An In atom (bonded to 6 O; 3.78 Å from the defect) at interstitial H (charge +1; as a hydroxyl; nearest metals In at 2.4 Å, Ga at 2.4 Å, Ga at 2.5 Å, In at 2.6 Å and In at 3.8 Å) in amorphous In-Ga-O with In:Ga = 1:1 was studied in HSE06 on r²SCAN geometries (remark: such values missed their lab check, which had only other elements; a learned potential made the glass), where its ¹¹⁵In quadrupolar coupling constant C_Q equals -244 MHz. Co on Ga's site in wurtzite GaN (P63mc) (charge +1, spin 5/2, about C3v symmetry, nucleus: Ga with 4 N at 1.93 to 1.98 Å, 3.2 Å from the atom with the most spin, mean of 6 alike) was studied in r²SCAN on HSE06 geometries, where its ⁶⁹Ga nuclear quadrupole coupling eQV_zz/h equals 13.1 MHz and its spin density integrated over the atom's Voronoi cell equals 0.011 electrons. A Zn–N defect pair (Zn(Ga)–N(As)) in ZB GaAs (most stable geometry for each charge state) was studied in DD-r²SCAN, where its relaxation volume at charge -1, Fermi level at the top of the valence band equals -29.9 Å^3, its relaxation volume of the defect with charge -1, electron chemical potential at the CBM equals -48.0 Å^3, its linear strain dependence of the formation energy under in-plane biaxial tension on (001), defect charge -1, Fermi level pinned at the valence band edge equals 160 meV/%, its minimum ∂E_form/∂ε over orientations, uniaxial tension along [110] with lateral relaxation, charge state -1, Fermi level at Ev equals 74 meV/% and its formation energy change per unit tensile strain under [110] uniaxial stress, highest value over orientations, q = -1, EF at the valence band maximum equals 83 meV/%. An O atom (bonded to 1 In, 1 Ga and 2 Zn; 2.95 Å from the defect) at an O vacancy holding one H (charge -1; as H on metal; the missing O was bonded to 2 In and 1 Ga; nearest metals Ga at 1.6 Å, In at 1.6 Å, In at 2.8 Å, Ga at 3.2 Å and Zn at 3.5 Å) in amorphous multicomponent oxide with In, Ga and Zn cations in a mole ratio of 2:1:2 was studied in r²SCAN (remark: not checked against measurements; a learned potential made the glass; it may ionize in a larger cell; metals trap two of the electrons, and in HSE06 such forms are almost never as stable as charge +1; without the cell's charged background, about 0.2 eV higher per unit of positive charge; with the core hole its sign may differ), where its initial-state O 1s core-level binding energy shift relative to the O average in the defect-free film equals -0.02 eV and its initial-state chemical shift of the O 1s XPS binding energy from the same atom's defect-free value equals 0.01 eV. Within ωB97M-V/C-PCM//B3LYP-D4, hydrolysis of the Si–N bond in the silicon nitride cluster model SiF3-NHSi(OH)3 by water in aqueous solution (3 additional explicit water molecules, pure water, associative mechanism) (remark: this method missed its lab check; no saddle was found, so a constrained structure stands in for it) is found to have a ΔG_TS4 relative to the sum of the isolated reactants (Si-N scission, T = 25 °C) of -11.9 kJ/mol. A H–O defect pair (H(i)–O(P)) in zinc blende InP (No. 216) (charge +1, spin 1/2, about C3v symmetry, nucleus: In with 4 P at 2.55 to 2.56 Å, 6.19 Å from the atom with the most spin, mean of 3 alike) was studied in DD-PBE0 on HSE06 geometries (remark: this charge is never the stable one), where its spin density integrated over the atom's Voronoi cell equals 0.015 electrons. Within HSE06, a H–Ti defect pair (H(i)–Ti(Mg)) in MgO (No. 225) (charge 0, spin 1/2, about Cs symmetry, nucleus: O with 5 Mg at 2.11 to 2.12 Å and 1 Ti at 2.18 Å, 2.18 Å from the atom with the most spin) is found to have an oxygen-17 hyperfine interaction tensor eigenvalue closest to zero of -3.23 MHz, an intermediate-magnitude principal value of the ¹⁷O hyperfine tensor of 3.89 MHz, an oxygen-17 hyperfine interaction tensor eigenvalue farthest from zero of 4.14 MHz and a core-polarization contribution to the ¹⁷O isotropic hyperfine coupling constant of 0.94 MHz. Within r²SCAN, an In atom (neighbours O at 2.13, 2.14, 2.19 and 2.22 Å; nearest metal Zn at 3.23 Å; 2.28 Å from the defect) with the most spin in its sphere at an O vacancy holding one H (charge 0; as H on metal; the missing O was bonded to 3 In and 1 Zn; nearest metals Zn at 2.3 Å, In at 2.3 Å, In at 2.3 Å, In at 2.6 Å and In at 3.0 Å) in amorphous In-Ga-Zn oxide (In:Ga:Zn = 1:3:6) (remark: a learned potential made the glass; it may ionize in a larger cell; this form is never the stable one in HSE06) is found to have an integrated s spin density within the atom's PAW sphere of 0.138 electrons, a p-orbital spin population in the atom's PAW sphere of 0.028 electrons and a d-projected spin population within the atomic PAW sphere of 0.002 electrons. Cd on Sn's site in rutile SnO2 (P42/mnm) (charge -1, spin 1/2, about C2h symmetry, nucleus: Sn with 6 O at 1.98 to 2.08 Å, 3.89 Å from the atom with the most spin, mean of 2 alike) was studied in PBEsol on HSE06 geometries (remark: the isotropic part lacks core polarization), where its Fermi contact term of the ¹¹⁹Sn hyperfine interaction equals 20.5 MHz and its ¹¹⁹Sn dipolar hyperfine coupling T (A∥ = a_iso + 2T) equals -0.80 MHz. The recoil ejection of H3O from the surface of SiO2 α-cristobalite (101) with 4.9 Q3 silanols per nm², subsequently modified by adding 2.5 HCl per nm² (kick along the outward normal to the group H3O as a whole, which has no covalent bonds to the surface and whose O lies 0.99 Å below the highest atom, 1.63 nm² cell at 0 K, one trajectory after a recoil of 1.678 eV, the departing fragment being the kicked atoms with any ligands that hung on them, less any that have broken away) was studied in r²SCAN molecular dynamics (remark: may be off, as the trajectory didn't conserve energy well), where its sphere-projected magnetic moment of the leaving fragment at 119.89 fs equals 0.00 Bohr magnetons, its sphere-projected magnetic moment of the leaving fragment at 146.65 fs equals 0.00 Bohr magnetons, its sphere-projected magnetic moment of the leaving fragment at 179.56 fs equals 0.00 Bohr magnetons and its sphere-projected magnetic moment of the leaving fragment at 223.36 fs equals 0.00 Bohr magnetons. An O atom (neighbours Zn at 2.18 Å (which has 5 O), In at 2.18 Å (5 O), In at 2.19 Å (6 O), In at 2.41 Å (5 O); 3.36 Å from the defect) at an O vacancy with one H 2.8 Å away (charge -1; as H on metal; the missing O was bonded to 3 In and 1 Ga; the metals nearest to the vacant site are Ga at 1.4 Å, In at 2.0 Å, In at 2.5 Å, In at 3.6 Å and Ga at 3.9 Å) in amorphous In-Ga-Zn oxide (In:Ga:Zn = 3:1:1) was studied in r²SCAN (remark: not checked against measurements; a learned potential made the glass; metals trap two of the electrons, and in HSE06 such forms are almost never as stable as charge +1; without the cell's charged background, about 0.2 eV higher per unit of positive charge; with the core hole its sign may differ), where its initial-state O 1s core-level binding energy shift relative to the O average in the defect-free film equals 0.07 eV and its initial-state chemical shift of the O 1s XPS binding energy from the same atom's defect-free value equals 0.46 eV. the gas-phase dissociative electron attachment e⁻ + Si(GeH3)(NMe2)3 → Si(GeH3)(NMe2)2 + NMe2⁻ was studied in PBE0-D3(BJ)//ωB97X-D3(BJ) (remark: not checked against measurements), where its thermochemical threshold at 0 K equals 3.36 eV. A W atom (bonded to 5 Se at 2.47 to 2.55 Å; 2.6 Å from the defect's centre; 3.0 Å into the monolayer WSe2 from the other interface) at a Se vacancy (charge -2; 1.6 Å into the monolayer WSe2 from the interface) in a stack of amorphous HfO2 on monolayer WSe2 was studied in HSE06 ΔSCF on HSE06+D3(BJ) geometries (remark: atoms' shifts narrowly missed their lab check; one small model of the interface), where its W 4f core-level shift vs. the average line in pristine monolayer WSe2 equals -1.31 eV. Within rev-vdW-DF2, the band of the antisymmetric Mo-O stretch of O bonded to Mo and Ti (one mode per cell) at the reacting site after the step MoO2Cl* → MoO2* + Cl* (earlier: MoO2Cl2 dissociates at its bond to Cl) on bare anatase TiO2(101) (1.2 nm² cell) (remark: the product may have lower forms) is found to have a d_avg of the bonds involved in the stretching mode of 1.809 Å. The etch reaction MnCl2(s) + 2 C2H6(g) → Mn(C2H5)2(g) + 2 HCl(g) of MnCl2 bulk (R-3m) was studied in HSE06-D3(BJ)//r²SCAN+rVV10 (remark: only r2SCAN+rVV10 has a lab check's verdict), where its net reaction energy per atom removed equals 7.05 eV. Within ωB97M-V/C-PCM//B3LYP-D4, the aqueous cleavage of the Si-Si bond of Si(OH)3-SiH2BH3⁻ (a cluster model of boron-doped silicon) by OH⁻ (3 further explicit waters, etchant at 1 mol/L, associative path) (remark: this method missed its lab check; continuum solvation is poor at so high a charge) is found to have a free energy of activation ΔG_act (25 °C, max. rise from reactants or any prior minimum) of 74.3 kJ/mol and a log10 of the reaction rate per bond in 1/s from the Eyring equation at 25 °C with 1 M etchant of -0.2. Within rev-vdW-DF2, the reaction 2 CoCp(CO)2(g) + 1/2 Si2Cl6(g) + 5/2 H2(g) → Co2Si(s) + 2 CpH(g) + 4 CO(g) + 3 HCl(g) (remark: this method missed its lab check, putting depositions too far uphill) is found to have an electronic energy change of the reaction, ΔE of 4.34 eV, a reaction free energy at 200 °C with each gas at 1 bar of 1.32 eV, a reaction free energy at 300 °C with each gas at 1 bar of 0.72 eV and a reaction free energy at 400 °C with each gas at 1 bar of 0.13 eV. Within harmonic transition-state theory on rev-vdW-DF2, the reaction MoCpN* + H* → MoN* + CpH* on Mo/N-terminated β-Mo2N(001) (remark: this method missed its lab check on barriers; only an estimate, as no saddle converged) is found to have a log10 of the forward rate constant in s⁻¹ at 200 °C, per site at unit coverages of -17.7, a log10 of the forward rate constant in s⁻¹ at 300 °C, per site at unit coverages of -12.5, a log10 of the forward rate constant in s⁻¹ at 400 °C, per site at unit coverages of -8.9 and a base-10 logarithm of the per-site reverse rate constant in s⁻¹ at 300 °C and unit coverages of -5.8. Within harmonic transition-state theory on r²SCAN+rVV10//rev-vdW-DF2, adsorbed Si2H6 → adsorbed SiH3SiH2 + adsorbed H on Co/Si-terminated CoSi(100) bearing 1.3 iPr-amd ligands per nm² (1.56 nm² cell, iPr-amd: N,N'-diisopropylacetamidinate) (remark: the same calculation in rev-vdW-DF2 missed its lab check on clean surfaces' barriers; it may split as it lands; the slab's lower magnetic state isn't used) is found to have a log10 of the forward rate coefficient in s⁻¹ at 200 °C of 9.0, a log10 of the forward rate coefficient in s⁻¹ at 300 °C of 9.7 and a log10 of the forward rate coefficient in s⁻¹ at 400 °C of 10.2. the gas-phase ligand exchange Mo((CH3)3CN)2(N(CH3)2)2 + SiH(CH3)3 → MoH((CH3)3CN)2(N(CH3)2) + Si(CH3)3(N(CH3)2) was studied in ωB97M-V//ωB97X-D3(BJ) (remark: not checked against measurements), where its enthalpy of reaction at 298 K equals -9.9 kJ/mol, its Gibbs free energy of reaction at 100 °C and 1 bar equals -13.4 kJ/mol, its Gibbs free energy of reaction at 200 °C and 1 bar equals -14.9 kJ/mol, its Gibbs free energy of reaction at 300 °C and 1 bar equals -16.5 kJ/mol and its Gibbs free energy of reaction at 400 °C and 1 bar equals -18.2 kJ/mol. a Si dangling bond (backed by two Si and one Ge) near the interface of HfO2/SiO2 on Si0.5Ge0.5(001) strained to Si (0.6 Å into the Si0.5Ge0.5 from interface 4, the lower (001) face of Si0.5Ge0.5 against SiO2, total charge 0, reaction: Si• + H2 → Si-H + H) was studied in r²SCAN (remark: one path at one site in one model; the same calculation in HSE06 missed its lab check), where its ΔE(∞), reactants and products each at infinite separation equals 1.35 eV. antipolar orthorhombic (Pbca) ZrO2 with Y on 6.25% of the cation sites and Nb on 6.25% of the cation sites (clamped to the polar phase's (001) plane at +2% biaxial strain, in its own lowest orientation, one quasi-random Zr28Y2Nb2O64 cell) was studied in PBEsol (remark: not checked against measurements), where its theoretical energy gap (counting any defect levels) equals 3.1 eV. The etch step *OH + *OH → *O + H2O(g) (H2O forming from OH and a neighbouring OH; once the site has reacted with 2 HCl) on bare TiO2-terminated tetragonal SrTiO3(001) (1.21 nm² slab cell) was studied in RPBE//r²SCAN+rVV10 (remark: not checked against measurements; the initial surface may have a lower form), where its energy change of reaction through to fully separated products equals 0.98 eV and its surface reaction energy before product desorption equals 0.57 eV. Within LDA on r²SCAN+rVV10 geometries, a free-standing (010) film of 6 cation layers cut from polar orthorhombic (Pca21) HfO2 (polar axis c, 2×1 cell, bare, doped with 1 Al for Hf and 1 interstitial H per 53 Å² cell, dopants in the outermost cation layer at the face with the higher vacuum level before doping) (remark: the same calculation in r2SCAN+rVV10 missed its lab check) is found to have a dopant site energy relative to the mid-film position (negative = more stable) of -1.294 eV per Al. a three-coordinated Si dangling-bond site (neighbours: two Si, one O) near the interface of Al-doped HfO2/SiO2 on a Si(001) substrate (0.4 Å into the Si from interface 4, the lower (001) face of Si against SiO2, total charge 0, reaction: Si• + H2 → Si-H + H) was studied in r²SCAN + transition-state theory with a kT/h prefactor (remark: one path at one site in one model; the released atom ends up bonded, not free; an end point may not be fully relaxed; more than one step, with one saddle converged; the same calculation in HSE06 missed its lab check), where its log10 of the ZPE-corrected reverse rate constant in s⁻¹ at 125 °C equals 4.0 and its log10 of the ZPE-corrected reverse rate constant in s⁻¹ at 400 °C equals 7.9. diffusion of the pair of substitutional Cl and a vacancy on Al sites in bulk L12 Al3Sc was studied in PBEsol (remark: not checked against measurements), where its migration energy barrier equals 1.51 eV. A Zn atom (bonded to 5 O at 1.98 to 2.16 Å) in amorphous Ga-Zn-O with Ga:Zn = 1:5 (defect-free, melt-quenched sample 5) was studied in LAK on r²SCAN geometries (remark: such values missed their lab check; a learned potential made the glass), where its ⁶⁷Zn quadrupole coupling constant (C_Q) equals 28.9 MHz. TiAl (No. 123) (L1₀, uniaxial compressive stress along [100], all other stress components zero) was studied in r²SCAN (remark: run without spin, though a magnetic state lies lower at the highest stress), where its energy increase ΔE over the unstrained state at 12% compressive strain equals 75.5 meV atom⁻¹, its energy increase ΔE over the unstrained state at 14% compressive strain equals 100.0 meV atom⁻¹ and its energy increase ΔE over the unstrained state at 16% compressive strain equals 125.2 meV atom⁻¹. Within r²SCAN on HSE06 geometries, F on O's site next to Ge on Y's site in cubic Y2O3 (Ia-3) (charge -1, spin 1/2, on the Y site with 6 O at a mean 2.28 Å, about C1 symmetry, nucleus: Y with 1 F at 2.22 Å and 5 O at 2.23 to 2.34 Å, 3.48 Å from the atom with the most spin) is found to have a spin density integrated over the atom's Voronoi cell of 0.056 electrons. The reaction Si-Si + NH3 → Si-NH2 + H-Si of one molecule with one Si-Si bond in a-SiOₓ (x = 1.75, Si40O70 model) (at one representative 2.35 Å bond, attacked Si coordinated to 3 O and 1 Si, leaving Si coordinated to 3 O and 1 Si at 102°, 103° and 132° to that bond) was studied in r²SCAN on r²SCAN+rVV10 geometries (remark: barely checked against measurements; the glass is a bond-switching model; other bonds change too; probably about 0.2 eV too low, to judge by coupled cluster on molecules), where its TS energy (relative to the isolated molecule and bare glass) equals 2.60 eV and its barrier height from the molecule's lowest-energy configuration adjacent to the bond equals 2.93 eV. gaseous TiOF (name: fluorooxotitanium) was studied in binary-encounter-Bethe (BEB) theory on Hartree-Fock orbitals with an ωB97M-V threshold (remark: not checked against measurements; its ionization threshold is unsure), where its total electron impact ionisation cross-section at 10 eV equals 0.0582 Å². the aqueous cleavage of the Ge-O bond of Ge(GeH3)(OH)2-OGeH3 (a cluster model of germanium's native oxide) by water (3 additional explicit water molecules, pure water, associative mechanism) was studied in r²SCAN-D4/SMD//B3LYP-D4 (remark: this method missed its lab check; the change with temperature is unreliable), where its decadic logarithm of the Eyring–Polanyi rate per bond in s⁻¹ at 80 °C in neat water equals 0.2 and its decadic logarithm of the Eyring–Polanyi rate per bond in s⁻¹ at 160 °C in neat water equals 0.7.